* trigonal W₂C in P3̄1m, Na at an interstitial site: r²SCAN q_Bader(Na) 0.70 e, magnetic moment on the Na atom 0 μB, relaxation volume 12.8 Å^3, closest Na-C contact 2.31 Å, closest Na-W contact 2.43 Å
* a-In–Ga–Zn–O with cation ratio In:Ga:Zn = 5:1:3, nearest metal to an H on metal at an O vacancy holding one H (charge -1; with two electrons trapped on metals): HSE06 ΔSCF on r²SCAN geometries (remark: not checked against measurements; a learned potential made the glass; without the cell's charged background, about 0.2 eV higher per unit of positive charge; most sites may ionize in a larger cell; most sites are probably less stable than at charge +1) site-averaged zinc 2p core-electron binding energy shift (ΔCEBE) for the 7 sites bonded to 3 oxygen and 1 hydrogen atoms, relative to the zinc mean in the defect-free film -0.04 eV, site-averaged zinc 2p core-electron binding energy shift (ΔCEBE) for the 3 sites bonded to 4 oxygen and 1 hydrogen atoms, relative to the zinc mean in the defect-free film -0.41 eV
* short-circuited Mo(110)/Hf₀.₅Zr₀.₅O₂(001)/Mo(110) capacitor with a polar Pca2_1 film, 8 cation planes thick, ordered alloy, bcc Mo strained to fit the film, single domain, polarization counted from cubic fluorite, with In in place of all the outermost cations and 1/2 O removed for each outermost cation at its top interface: LDA on r²SCAN+rVV10 geometries (remark: not checked against measurements; an interface reacted) Δ[(φn,top + φn,bottom)/2] between polarization states (up − down) -0.32 eV, energy difference between polarization states (up minus down) -1.22 J/m²
* anatase TiO₂, Pt at an interstitial site, in the lowest-lying minimum on its diffusion path: HSE06 (remark: not checked against measurements) minimum principal component of the elastic dipole tensor, charge state +2, Fermi level at the valence band maximum (positive for expansion) 12.3 eV, intermediate principal value of the force dipole tensor (elastic dipole, positive for dilation of the crystal) in the +2 charge state, EF at the valence band top 15.0 eV, highest elastic dipole principal value for the defect with charge +2, Fermi level at the top of the valence band (expansion positive) 15.0 eV
* amorphous InZnO_x (In/Zn = 2/1), O atom (bonded to 2 In and 2 Zn; 3.70 Å from the defect) at interstitial H (charge -1; as H on metal; nearest metals Zn at 1.6 Å, Zn at 2.2 Å, Zn at 2.7 Å, In at 2.8 Å and Zn at 3.0 Å): r²SCAN (remark: such values missed their lab check; a learned potential made the glass; usually not the lowest form at this charge; includes a lasting rearrangement of the glass) ¹⁷O quadrupole coupling constant (C_Q) -2.48 MHz, EFG asymmetry parameter η 0.42
* zinc-blende GaSb in F4̄3m, Be dopant on a Ga site, lowest-energy structure taken separately for each charge: DD-r²SCAN (remark: not checked against measurements) isotropic elastic dipole in charge state -1 with the Fermi level at the VBM (positive for lattice expansion) -5.4 eV
* 3C-SiC, Si vacancy, defect charge of +2: r²SCAN + T-matrix (remark: not checked against measurements; the defect's scattering is probably a little low; a charged defect's resonance can depend on the cell's size; the change in the bonds probably reaches beyond the atoms calculated; rough, as its electronic state depends on the k-points; a lower structure may have been missed; this charge state may not be the stable one) lowest resonance frequency of phonon scattering from scattering phase shifts, sharp and broad resonances alike 12 THz
* ferroelectric Pca2_1 Hf₀.₅Zr₀.₅O₂(001) film sandwiched between Zr-terminated ZrB₂(0001) electrodes under short-circuit conditions, 8 cation planes thick, ordered alloy, AlB2-type ZrB2 strained to fit the film, abrupt single-domain model, polarization counted from cubic fluorite, polarized from bottom to top, with one O moved from the film's outermost layer into the electrode at the bottom interface, one per 79 Å², neutral cell: r²SCAN+rVV10 (remark: this method missed its lab check; the film became distorted at an interface) O transfer energy from the film into the electrode 7.97 eV
* interstitial H near the interface of HfO2/SiO2 on Si0.5Ge0.5(001) strained to Si, 0.6 Å into the amorphous SiO2 from interface 1, the upper (001) face of Si0.5Ge0.5 against SiO2, bonded to 1 Ge + 1 Si at charge +1, bonded to 1 Si at charge -1: HISS (remark: one site in one model; shallow levels aren't counted; its rebonding leaves an atom further out short of a bond; its depth differs with its charge) energetically favoured charge state with EF at the top of the Si₀.₅Ge₀.₅ valence band 1 e, stable charge state at the CBM of Si₀.₅Ge₀.₅ -1 e
* wurtzite GaN in P6₃mc, Sc–vacancy defect pair (Sc_Ga–v_Ga), charge 0, spin 3/2, about Cs symmetry, nucleus: N with 3 Ga at 1.92 to 1.94 Å, with the most spin, mean of 2 alike: HSE06 a_iso(¹⁴N) 12.3 MHz, ¹⁴N anisotropic hyperfine constant b (A∥ = a + 2b) 12.4 MHz, e²Qq/h (¹⁴N) 4.01 MHz, EFG asymmetry parameter η 0.04, site spin magnetisation (Voronoi-cell integration) 0.820 electrons, integrated s spin density inside the atomic PAW sphere 0.023 electrons
* cubic SrTiO₃ (Pm-3m) doped with La on 3.7% of the Sr sites (6.2×10²⁰ cm⁻³), periodic dopants in charge state q = 0, undoped lattice parameters from r2SCAN, w/o SOC: r²SCAN (remark: not checked against measurements; forms that distort the whole host were lower) shift of the lowest VBM sublevel (doped − undoped) -0.094 eV, SW of the lowest VBM sublevel 8 %, doping-induced shift of the second-lowest VBM-derived level -0.030 eV, spectral weight of the second-lowest sublevel of the split valence band edge 91 %
* the aqueous oxidation of the Zn-Te bond of Zn(OH)(H2O)2-TeH (a cluster model of ZnTe) by H2O2, 3 further explicit waters, etchant at 1 mol/L, multistep oxidation: r²SCAN-D4/SMD//B3LYP-D4 (remark: this method missed its lab check; includes the metal's uptake of water; the metal may hold too few waters) ΔG of the reactant complex vs. separated reactants (25 °C) -15.3 kJ/mol, activation free energy ΔG‡ from the isolated reactants to TS1 at 25 °C (H transfer with formation of the Zn-O bond) 18.5 kJ/mol, free energy at 25 °C of the intermediate with the bond unbroken and a new non-aqua ligand on the metal centre, relative to the isolated reactants -13.0 kJ/mol, Gibbs free energy of TS2 (Te–O bond formation, Zn–Te and O–O bond cleavage, H transfer) relative to the separated reactants at 25 °C 30.9 kJ/mol, G(product complex) − G(separated reactants) at 25 °C -207.1 kJ/mol